Computed values

We ran SevenNet-0 (machine-learned potential) on hexagonal Ga4MgYb (11-20) (space group P-6m2) (6.5 Å film) (remark: doubtful: the cells may differ in a second way, such as a distortion that only some of them made, so their differences needn't come from the stated change) and found that its surface energy γ is 0.63 J/m².
When Bi substituting for Al in B2 RhAl (space group Pm-3m) (1 in 16) is calculated with PET-MAD-S 1.6 (machine-learned potential), the energy of substitution is 4.49 eV.
We ran PBEsol on orthorhombic Co5Mo3 (space group Cmmm) and found that its theoretical band gap is 0.00 eV.
When Cr substituting for W in WZn6 (space group Fm-3m) (1 in 4) is calculated with r2SCAN (remark: doubtful), the energy of substitution is -0.15 eV.
We ran HSE06 on triclinic AgAl2CuS3Te (space group P1) and found that its atomic volume is 22.0 Å^3/atom.
When trigonal Mg2PbS3 (11-20) (space group P-3m1) (7.6 Å film) is calculated with HISS, the theoretical lowest direct band-gap energy E_dir is 2.678 eV.
We ran PBEsol on orthorhombic Nb4W3 (space group Fmmm) (remark: doubtful: it relaxed to a cell whose proportions differ from the given one's by over 8%) and found that its theoretical band gap is 0.00 eV.
When monoclinic ordered Ga0.6Al0.4Sb (100) (space group C2) (4.8 Å film) is calculated with HISS, the theoretical lowest direct band-gap energy E_dir is 0.398 eV. As measured, Ga0.6Al0.4Sb (alloy, F-43m) has a band gap of 1.16 eV (300 K, cast ingot, p-type 8.6e17 to 2.8e18 cm-3, optical).
When orthorhombic Al3Ta2 (space group Fdd2) is calculated with HSE06, the DOS within ~0.2 eV of EF is 0.454 states/eV per atom.
When neutral Vac(O) (site 4 of 6) in rhombohedral InO6ScZn3 (space group R3m) (33-atom cell) is calculated with SOGGA, the theoretical widest DOS gap near the Fermi level EF is 0.378 eV and the theoretical HOMO-LUMO gap is 0.000 eV.
When Pb(Al) in cubic AgAlCuSc (space group F-43m) (1 in 8) is calculated with LDA, the DOS within ~0.4 eV of EF is 0.375 states/eV per atom.
When tetragonal GaNbPd (space group I4mm) is calculated with r2SCAN, the a-axis lattice constant is 2.907 Å, the c is 11.01 Å, the density ρ is 9.607 g/cm³, the mean nearest-neighbour (NN) spacing is 2.669 Å and the shortest interatomic contact is 2.612 Å.